Computed values

At the optB86b-vdW level, P-AlSe/PtSe2 with GaSe-type AlSe above PtSe2, AbC BccB stacking (atomic planes listed from the bottom, A/B/C for anions, layers strained to share one in-plane unit cell) (remark: not checked against measurements; sensitive to the choice of valence shells) shows an energy relative to AbC AbbA stacking of 4.42 meV per unit cell and an interlayer spacing between the facing atomic planes of 3.182 Å.
At the r2SCAN+rVV10 level, Si2H6 adsorbate on F-modified α-cristobalite SiO2(101) (F: 4.9 nm⁻²) (molecular adsorption, coverage 0.61 nm⁻²) (remark: some Bader basins are ill defined) shows a net Bader charge on the adsorbate of 0.03 e.
According to r2SCAN ΔSCF on r2SCAN+rVV10 geometries, a surface N atom (bonded to Al, and to Ti of the adsorbate; accepting an H bond from N; 0.1 Å below the adsorbate-free surface's top heavy atom) beside the adsorbed product of the step N-H* + TiCl4 → N-TiCl3* + HCl on AlN(10-10) with one NH2 on each surface Al atom and one H on each surface N atom (surface concentration Γ = 1.08 nm⁻²) (remark: its lab check passed, but had no case like this; the product may have lower forms) has a core-level N 1s binding energy (from the vacuum level of the adsorbate-free surface, calibrated to one measured line) of 399.24 eV, a core-level N 1s binding-energy shift (relative to the substrate's own line) of -1.63 eV, an initial-state part of the N 1s shift (relative to the substrate's own line) of -1.36 eV and a final-state (screening) part of the N 1s shift (relative to the substrate's own line) of -0.27 eV.
According to DD-PBE0 on HSE06 geometries, the (F_O + Ti_Ga) complex in monoclinic gallia (charge +1, spin 1/2, on the O site with 3 Ga at a mean 1.91 Å and the Ga site with 6 O at a mean 2.00 Å, about C1 symmetry, nucleus: Ti with 5 O at 1.95 to 2.14 Å and 1 F at 2.14 Å, part of the defect and with the most spin) has a net spin on the atom (in its Voronoi cell) of 0.908 electrons.
At the LAK ΔSCF on r2SCAN geometries level, an O atom (neighbours Zn at 1.93 Å (which has 4 O), Zn at 1.95 Å (4 O), Zn at 2.17 Å (4 O), In at 2.20 Å (5 O); 2.61 Å from the defect) at an O vacancy (charge +2; the missing O was bonded to 1 In and 3 Zn; nearest metals In at 1.9 Å, Zn at 2.2 Å, Zn at 2.6 Å, Zn at 3.0 Å and Zn at 3.3 Å) in In-Zn-O in the amorphous phase (In:Zn at. ratio 1:1) (remark: not checked against measurements; a learned potential made the glass; includes a lasting rearrangement of the glass; without the cell's charged background, about 0.2 eV higher per unit of positive charge) shows a core-level O 1s binding-energy shift (relative to its element's mean in the defect-free film) of 0.18 eV.
According to GGA-PBEsol, diffusion of Cl along the (10-11)[1-210] symmetric tilt GB in hcp Ru (remark: the same calculation in r2SCAN missed its lab check) has a migration barrier of the pair of substitutional Cl and a vacancy on Ru sites (along [1-210]) of 2.51 eV, a migration barrier of the pair of substitutional Cl and a vacancy on Ru sites (along [10-1-2]) of 3.20 eV, a migration barrier of the Cl interstitial or interstitialcy (along [1-210]) of 0.97 eV and a migration barrier of the Cl interstitial or interstitialcy (along [10-1-2]) of 2.98 eV.
According to RPBE on r2SCAN geometries, scandium diffusion via vacancies in RuTi (Pm-3m) (on the Ti sublattice, in a pair with one Ti vacancy) (remark: the same calculation in r2SCAN missed its lab check; an upper bound) has an activation energy of diffusion at a fixed vacancy concentration of 2.47 eV.
According to rev-vdW-DF2, CH3CH2I adsorbed on CO-precovered Mo(110) with 10.7 CO per nm² (periodic surface cell of 1.12 square nanometres) (remark: this method missed its lab check on clean surfaces) has an adsorption energy (negative if bound) of -0.44 eV and a change in adsorption energy from the clean surface (positive if weaker) of 0.97 eV.
At the r2SCAN on HSE06 geometries level, Tc on Hf's site in monoclinic HfO2 (P21/c) (charge -2, spin 1/2, about C1 symmetry, nucleus: O with 2 Hf at 1.98 to 2.08 Å and 1 Tc at 2.08 Å, 2.08 Å from the atom with the most spin) (remark: in a test radical the isotropic part was over 25% off the all-electron value) shows an isotropic ¹⁷O hyperfine coupling a of 1.11 MHz and an axial ¹⁷O hyperfine coupling b (A∥ = a + 2b) of -2.80 MHz.
According to HSE06 on r2SCAN geometries, an In atom (bonded to 5 O; 3.90 Å from the defect) at an O vacancy holding two H (charge +2; as one H on metal and a hydroxyl; the missing O was bonded to 3 In and 1 Zn; nearest metals In at 2.1 Å, In at 2.3 Å, Zn at 2.3 Å, In at 2.6 Å and Ga at 3.3 Å) in amorphous In-Ga-Zn-O (In:Ga:Zn = 4:1:1) (remark: such values missed their lab check, which had only other elements; a learned potential made the glass) has a quadrupole coupling C_Q of ¹¹⁵In of -189 MHz.
At the r²SCAN level, 4H-SiC (P63mc) with In on 0.781% of the C sites (3.8×10²⁰ cm⁻³) (periodic array of neutral dopants, site beside 4 Si (hexagonal), at the undoped r2SCAN lattice, site symmetry 3m, no spin-orbit coupling) (remark: not checked against measurements; another form is close in energy, and other methods may prefer it) shows a calculated mean energy of the lowest minority-spin In p level in the gap (above the valence band edge) of 1.13 eV, a calculated bottom of the lowest minority-spin In p level in the gap (above the valence band edge) of 1.10 eV, a calculated top of the lowest minority-spin In p level in the gap (above the valence band edge) of 1.15 eV, a filling of the lowest minority-spin In p level in the gap of 100 % and a share on In of the lowest minority-spin In p level in the gap of 31 %.
At the r2SCAN on HSE06 geometries level, the (Ge_Al + Zn_Al) complex in alpha-aluminium oxide (R-3c) (charge +1, spin 1/2, about C1 symmetry, nucleus: O with 4 Al at 1.86 to 1.98 Å, 4.62 Å from the atom with the most spin) shows a quadrupole coupling eQVzz/h of ¹⁷O of 1.77 MHz and a net spin on the atom (in its Voronoi cell) of 0.035 electrons.